First-principles data

| Crystal | Symmetry | Theory | Result |
|---|---|---|---|
| RbInO2 | R-3m | LDA | theoretical band gap 2.02 eV |
| Ir₄Pt₂NiRhAl₄ | I4mm | PBEsol | density of states N(E) averaged over approximately EF ± 0.4 eV 0.864 states/eV per atom; isotropic shear modulus μ (Hill approximation) 93.56 GPa; Hill Young's modulus EH 249.0 GPa; excess enthalpy over a mechanical mixture of P4mm Ir₂PtNiAl₂ and P4mm Ir₂PtRhAl₂ 16.35 meV per atom; Poisson's ratio (Voigt–Reuss–Hill average) 0.331; speed of sound (longitudinal, polycrystalline) 5.034 km/s |